Simulation summary

When a sheet of CdSnSCl2 [Cmcm] (1 layer) is calculated with r²SCAN+rVV10, the mean NN distance is 2.628 Å, the distance between the outermost atomic planes is 4.855 Å, the unit cell dimension a is 3.813 Å and the unit-cell parameter b is 10.11 Å. When the (1 0 1) surface plane of RhPdBi<sub>4</sub> [P4/mmm] (7.7-Å-thick slab) is calculated with r²SCAN+SOC, the work function φ is 4.2 eV. We ran PET-OMat-S (machine-learned potential) on Zr<sub>5</sub>Te<sub>4</sub> [I4/m] and found that its heat of formation is -0.9 eV/atom. When the (0001) surface of HoOF [R-3m] (6.3 Å film) is calculated with TASK, the largest local spin magnetic moment μ<sub>spin</sub> is 3.876 μ_B. When VMoPt12Pd2 [I4/mmm] is calculated with hybrid DFT (HSE06), the B<sub>0</sub> is 265 GPa. When a (0 1 0)-oriented CrIn$_2$O$_8$Te surface [Cmmm, orthorhombic] (6.9 Å thick film) is calculated with DFT (r2SCAN), the γ<sub>surf</sub> is 0.6 J/m^2. When Pt3AgAu [Cm] is calculated with EAM (force field), the G<sub>VRH</sub> is 45.80 GPa, the VRH-averaged elastic modulus E is 127.9 GPa, the highest Gamma-point phonon wavenumber of the calculated cell is 184.8 cm⁻¹, the enthalpy of mixing ΔH<sub>mix</sub> from the R-3m end members Pt<sub>3</sub>Au<sub>2</sub> and Pt<sub>3</sub>Ag<sub>2</sub> is -7.742 meV/atom, the Poisson's ratio (Hill) is 0.396 and the longitudinal wave velocity of the polycrystalline aggregate is 3.740 km s⁻¹. We ran DFT (LDA) on a germanium substitutional on phosphorus (site 4 of 5) in B<sub>6</sub>P<sub>5</sub>Sb [Cm] (1 out of 10) (remark: doubtful: it includes the strain energy of another functional's geometry) and found that its substitution energy E<sub>sub</sub> is 1.8 eV. When CeAl<sub>2</sub>Ge<sub>2</sub> [P-3m1] is calculated with HSEsol, the calculated E<sub>gap</sub> is 0.0 eV. When Ta<sub>2</sub>NbC<sub>3</sub> [Cmcm] is calculated with MACE-MPA-0 (machine-learned potential), the B<sub>0</sub> is 368 GPa. We ran hybrid DFT (HSE06) on the (11-20) surface plane of CsAcS<sub>2</sub> [R-3m] (6.6-Å-thick slab) and found that its mean NN distance is 3.048 Å, its extent of the slab's atomic coordinates along the surface normal is 4.821 Å and its minimum nearest-neighbour distance is 2.831 Å. We ran PET-OMat-S (machine-learned potential) on MgIrCoAl [F-43m] and found that its average volume per atom is 14 Å³/atom. When neutral lithium in an interstitial position in Mg<sub>4</sub>HfSnO<sub>8</sub> [F-43m] (28-atom simulation cell) is calculated with TASK (remark: doubtful), the total spin moment per cell is 0.111 μ_B and the largest local spin magnetic moment μ<sub>spin</sub> is 0.033 μ_B. When the (110) surface of ZrAu [P4/mmm] (10.7 Å film) is calculated with DFT (PBEsol), the electronic DOS in a window of about ±0.2 eV centered on the Fermi energy is 1.218 states/eV per atom. We ran HSE12 on the (101) surface of MgIn2Se4 [I-42m] (5.2 Å film) and found that its calculated minimum direct band gap is 2.812 eV. We ran DFT (r2SCAN) on a neutral B vacancy in LaPt3PdB [P-31m] (36-atom cell) and found that its average outward movement of the atoms coordinating the defect site is 0.008 Å and its largest displacement of a host atom is 0.114 Å. We ran SevenNet-l3i5 (machine-learned potential) on NbPtGe [P-6m2] and found that its B<sub>0</sub> is 182 GPa. When Fe14CoPt [Pm-3m] is calculated with N12, the electronic DOS in a window of about ±0.4 eV centered on the Fermi energy is 0.802 states/eV per atom, the spin polarization around the Fermi energy is -13.72 % and the largest local spin magnetic moment μ<sub>spin</sub> is 2.562 μ_B. When In2MnHfTiS6 [C2] is calculated with SevenNet-l3i5 (machine-learned potential), the heat of formation is -1.0 eV/atom. We ran BLYP on In4Ga2P3As3 [Pm] and found that its calculated highest occupied to lowest unoccupied eigenvalue gap is 0.085 eV. When Ti<sub>2</sub>CrCN<sub>2</sub> [Immm] is calculated with MACE-MPA-0 (machine-learned potential) (remark: without LO-TO splitting), the maximum zone-center phonon frequency (no LO-TO splitting) is 586 cm⁻¹. We ran DFT (LDA) on the (1 1 0) surface plane of CoNiGe [Pmc2<sub>1</sub>] (10.0-Å-thick slab) and found that its work function φ is 4.8 eV. We ran rVV10 on C substituting for S in CdI2-type SiS2 [P-3m1] (1 in 48) and found that its substitution energy E<sub>sub</sub> is 4.1 eV. We ran GAM on a neutral rhodium-on-hafnium antisite in HfRh<sub>2</sub>Zn [Fm-3m] (32-atom simulation cell) and found that its electronic DOS in a window of about ±0.4 eV centered on the Fermi energy is 0.388 states/eV per atom. We ran hybrid DFT (HSE06) on Zr4SeS3 [I4mm] and found that its electronic DOS in a window of about ±0.4 eV centered on the Fermi energy is 0.431 states/eV per atom. When a strontium substitutional on potassium in K<sub>2</sub>HfTaO<sub>6</sub> [Fm-3m] (1 out of 8) is calculated with DFT (r2SCAN), the substitution energy E<sub>sub</sub> is -5.0 eV. When the (100) surface of YBiV2O8 [I-4m2] (3.6 Å film) is calculated with DFT (LDA), the electron affinity (EA) is 4.1 eV. We ran hybrid DFT (HSE06) on K<sub>5</sub>AuCl<sub>4</sub> [C2/m] and found that its unit cell dimension a is 15.15 Å, its unit-cell parameter b is 4.533 Å, its c-axis lattice parameter is 11.21 Å, its density ρ is 2.651 g/cm^3, its mean NN distance is 3.165 Å and its lattice parameter β (conventional cell) is 119.6 deg. When the (11-20) surface plane of BaPd<sub>2</sub>Au [R-3m] (9.2-Å-thick slab) is calculated with SCAN+rVV10, the calculated E<sub>gap</sub> is 0.0 eV. When a mercury substitutional on zinc in ordered Mg<sub>0.2</sub>Cd<sub>0.4</sub>Zn<sub>0.4</sub>O [I-4m2] (1 out of 10) is calculated with DD-RSH-CAM, the calculated largest eigenvalue gap in the neighborhood of the Fermi level is 2.848 eV and the calculated highest occupied to lowest unoccupied eigenvalue gap is 2.848 eV. When a neutral native titanium interstitial in Ti<sub>3</sub>SiO<sub>8</sub> [Cm] (36-atom simulation cell) is calculated with HSEsol, the calculated largest eigenvalue gap in the neighborhood of the Fermi level is 2.881 eV, the calculated highest occupied to lowest unoccupied eigenvalue gap is 0.528 eV, the total spin moment per cell is 2 μ_B and the largest local spin magnetic moment μ<sub>spin</sub> is 1.026 μ_B. When the (1 1 0) surface plane of V<sub>4</sub>CrMn<sub>3</sub> [P4/mmm] (4.0-Å-thick slab) is calculated with DFT (r2SCAN), the mean NN distance is 2.285 Å, the extent of the slab's atomic coordinates along the surface normal is 1.933 Å and the minimum nearest-neighbour distance is 2.265 Å.